Calculated properties

We ran r2SCAN shifted to the HSE06 gap on K2NbO2F3 in Pnma and found that its refractive index for 589 nm light polarised parallel to the a-axis is 1.62, its b-axis refractive index at 589 nm is 1.69 and its RI at 589 nm (along c) is 1.73. We ran r2SCAN shifted to the HSE06 gap on monoclinic MgSiAsP in Cc, monoclinic and found that its principal refractive index at 589 nm (4° from a) is 3.13, its b-axis refractive index at 589 nm is 3.14 and its n(589 nm) nearly ⊥ ab is 3.20. When LuOI in P4/nmm is calculated with r2SCAN shifted to the HSE06 gap with spin–orbit coupling, the refractive index for 589 nm light polarised normal to the c axis is 2.29 and the RI at 589 nm (along c) is 2.13. When CsCmTe2 in R-3m is calculated with r2SCAN+rVV10 shifted to the HSE06 gap, the refractive index for 589 nm light polarised normal to the c axis is 3.05 and the RI at 589 nm (along c) is 2.66. We ran r2SCAN shifted to the HSE06 gap on rhombohedral Rb2TiB2O6 in R-3m, rhombohedral and found that its refractive index for 589 nm light polarised normal to the c axis is 1.93 and its RI at 589 nm (along c) is 1.78. When orthorhombic Sn2CoF11 in Ibam, orthorhombic is calculated with r2SCAN+U shifted to the HSE06 gap, the refractive index for 589 nm light polarised parallel to the a-axis is 1.54, the b-axis refractive index at 589 nm is 1.61 and the RI at 589 nm (along c) is 1.59. We ran r2SCAN+rVV10 shifted to the HSE06 gap on rhombohedral Y2SiAt2 in R-3m, rhombohedral and found that its refractive index for 589 nm light polarised normal to the c axis is 1.96 and its RI at 589 nm (along c) is 3.43. When monoclinic CrLiP2S6 in C2/c, monoclinic is calculated with r2SCAN+rVV10 shifted to the HSE06 gap, the principal index of refraction at λ = 589 nm with vibration direction 8° from c is 2.42, the n (λ = 589 nm, E nearly ⊥ bc) is 2.56 and the b-axis refractive index at 589 nm is 2.69. We ran r2SCAN+rVV10 shifted to the HSE06 gap on Ba3InCmS6 in R-3c and found that its refractive index for 589 nm light polarised normal to the c axis is 2.43 and its RI at 589 nm (along c) is 2.54. We ran r2SCAN shifted to the HSE06 gap on tetragonal TcFr4O5 in I4, tetragonal and found that its refractive index for 589 nm light polarised normal to the c axis is 2.39 and its RI at 589 nm (along c) is 1.95. When monoclinic CsMo2O13P3 in P2/c, monoclinic is calculated with r2SCAN+U shifted to the HSE06 gap, the n(589 nm) nearly ⊥ ab is 1.78, the b-axis refractive index at 589 nm is 1.79 and the principal refractive index at 589 nm (3° from a) is 1.90. When monoclinic ReSrO4F in C2/m, monoclinic is calculated with r2SCAN shifted to the HSE06 gap, the b-axis refractive index at 589 nm is 1.69, the principal refractive index at 589 nm (7° from a) is 1.72 and the n(589 nm) nearly ⊥ ab is 1.73. We ran r2SCAN+rVV10 shifted to the HSE06 gap on orthorhombic SnAg2RaS4 in I222, orthorhombic and found that its refractive index for 589 nm light polarised parallel to the a-axis is 2.63, its b-axis refractive index at 589 nm is 2.63 and its RI at 589 nm (along c) is 2.48. When C3H4N3ORbS3 in P-1 is calculated with r2SCAN+rVV10 shifted to the HSE06 gap, the principal refractive index at 589 nm (27° from a) is 1.68, the principal refractive index at 589 nm approximately along b* is 2.16 and the principal index of refraction at λ = 589 nm with vibration direction 35° from c is 2.33. When monoclinic C7H9N3O in P21/c, monoclinic is calculated with r2SCAN+rVV10 shifted to the HSE06 gap, the principal index of refraction at λ = 589 nm with vibration direction 24° from c is 1.71, the principal refractive index at 589 nm (39° from a) is 1.92 and the b-axis refractive index at 589 nm is 2.11. We ran r2SCAN shifted to the HSE06 gap on VO(AsO4) in P21/c and found that its b-axis refractive index at 589 nm is 2.07, its n(589 nm) nearly ⊥ ab is 2.10 and its principal refractive index at 589 nm (9° from a) is 2.14. We ran r2SCAN shifted to the HSE06 gap on triclinic Ti2HfCaO7 in P-1, triclinic and found that its principal refractive index at 589 nm (25° from a) is 2.18, its RI at 589 nm (vibration direction 54° from b) is 2.19 and its principal index of refraction at λ = 589 nm with vibration direction 14° from c is 2.27. When NaCePo2 in R-3m is calculated with r2SCAN+rVV10 shifted to the HSE06 gap, the refractive index for 589 nm light polarised normal to the c axis is 2.94 and the RI at 589 nm (along c) is 2.73. When monoclinic C11H10BrNO2 in P21, monoclinic is calculated with r2SCAN+rVV10 shifted to the HSE06 gap, the principal refractive index at 589 nm (43° from a) is 1.62, the b-axis refractive index at 589 nm is 1.92 and the principal index of refraction at λ = 589 nm with vibration direction 43° from c is 1.98. When CsLiO in Cmce is calculated with r2SCAN+rVV10 shifted to the HSE06 gap, the refractive index for 589 nm light polarised parallel to the a-axis is 1.98, the b-axis refractive index at 589 nm is 1.86 and the RI at 589 nm (along c) is 1.85. We ran r2SCAN+rVV10 shifted to the HSE06 gap on hexagonal NpCsS2 in P63/mmc, hexagonal and found that its refractive index for 589 nm light polarised normal to the c axis is 2.27 and its RI at 589 nm (along c) is 2.26. When stibioclaudetite (SbAsO3) in P21/c is calculated with r2SCAN+rVV10 shifted to the HSE06 gap, the principal index of refraction at λ = 589 nm with vibration direction 62° from c is 2.09, the b-axis refractive index at 589 nm is 2.14 and the principal refractive index at 589 nm (25° from a) is 2.17. We ran r2SCAN+rVV10 shifted to the HSE06 gap on triclinic VK2Te3 in P-1, triclinic and found that its principal index of refraction at λ = 589 nm with vibration direction 32° from c is 2.53, its principal refractive index at 589 nm (9° from a) is 2.71 and its RI at 589 nm (vibration direction 47° from b) is 3.42. When trigonal BiBaAtO6 in P312, trigonal is calculated with r2SCAN shifted to the HSE06 gap with spin–orbit coupling, the refractive index for 589 nm light polarised normal to the c axis is 2.38 and the RI at 589 nm (along c) is 2.16.